Simulation summary

When the (100) face of K$_2$PtSb$_2$ [Cmcm] (10.3 Å film) is calculated with mBEEF (remark: doubtful: the cells may differ in a second way, such as a distortion that only some of them made, so their differences needn't come from the stated change), the calculated VBM–CBM gap is 0.00 eV.
We ran r2SCAN meta-GGA on Ba$_2$SrCaO$_4$ [P4/mmm] and found that its G$_H$ is 47.40 GPa, its Young's modulus E in the Hill approximation is 120.1 GPa, its ν (Hill average) is 0.266, its longitudinal sound velocity v$_l$ (polycrystalline) is 5.370 km s⁻¹, its shear sound speed (polycrystalline) is 3.030 km s⁻¹ and its Debye temperature from elastic wave velocities is 377.8 K.
We ran HSE06 hybrid DFT on the neutral Ga vacancy (V$_\text{Ga}$) (5-fold site) in La$_2$Pt$_4$Ga$_3$Si [C222] (30-atom cell) and found that its density of states within about 0.4 eV of the Fermi energy is 0.402 states/eV per atom.
We ran HSE06 hybrid DFT on a neutral Y vacancy (next to 1 Cu and 6 Pd) in Y4Pd3Cu [Pmm2] (32-atom cell) and found that its density of states within about 0.4 eV of the Fermi energy is 0.565 states/eV per atom.
When a neutral Ge-on-In antisite (site 2 of 2) in In2SnGeTe4 [P2/m] (32-atom cell) is calculated with HISS, the density of states within about 0.4 eV of the Fermi energy is 0.307 states/eV per atom.
When Cd on the Au site (Cd$_\text{Au}$) in Mg$_2$AuAg [Fm$\bar{3}$m] (1 in 16) is calculated with HSE06 hybrid DFT, the density of states within about 0.4 eV of the Fermi energy is 0.249 states/eV per atom.
When a slab model of the (110) surface of ScAuZnAl (about 9 Å thick, with Cd for the outermost Zn) is calculated with r2SCAN meta-GGA, the density of states within about 0.2 eV of the Fermi energy is 0.370 states/eV per atom.
When Mg$_2$AgGaSe$_3$S [Cm] is calculated with SevenNet-l3i5 (machine-learned potential), the cell volume per atom is 25.4 A^3/atom.
We ran HSE06 hybrid DFT on Zn on the Cu site (Zn$_\text{Cu}$) in Sc$_4$IrCu$_2$Al [R$\bar{3}$m] (1 in 8) and found that its density of states within about 0.4 eV of the Fermi energy is 0.474 states/eV per atom.
We ran DFT-LDA on the (11$\bar{2}$0) face of wurtzite copper hydride (7.1 Å film) (remark: doubtful: it includes the strain energy of another functional's geometry) and found that its surface energy per unit area is 0.62 J m⁻².
When TaW$_6$ [I4/mmm] is calculated with PET-OMAD-S (machine-learned potential), the E$_f$ is -0.04 eV atom⁻¹.
When the neutral Cu vacancy (V$_\text{Cu}$) in Na$_2$CuAs [Cmcm] (32-atom cell, from the pure elements) is calculated with DFT-LDA (remark: doubtful: it includes the strain energy of another functional's geometry), the formation enthalpy is 1.00 eV.